{"compound": "formation of Mo(CH3NCH2)(N(CH3)2)3* and H* from Mo(N(CH3)2)4* on the (110) surface of Mo with Si preadsorbed at an areal density of 14.3 nm⁻²", "system": "surface cell area 1.75 nm²", "method": "r²SCAN+rVV10//rev-vdW-DF2", "remark": "the same calculation in rev-vdW-DF2 missed its lab check on clean surfaces' barriers", "transition-state energy referenced to the vapor-phase reactant [eV]": -0.79}
{"compound": "reaction Al(acac)(CH3)2* → Al(CH3)2* + acac* on Ru(0001)", "system": "acac: acetylacetonate", "method": "r²SCAN+rVV10//rev-vdW-DF2", "remark": "the same calculation in rev-vdW-DF2 missed its lab check; only an estimate, as no saddle converged; further bonds break past the saddle", "transition-state energy referenced to the vapor-phase reactant [eV]": -1.58}
{"compound": "CH3OH* → CH2OH* + H* on Rh(111) precovered with 3.0 CH2CHCH2/nm²", "system": "surface cell area 1.01 nm²", "method": "RPBE//rev-vdW-DF2", "remark": "any barrier to entering the layer is left out", "transition-state energy referenced to the vapor-phase reactant [eV]": 1.30}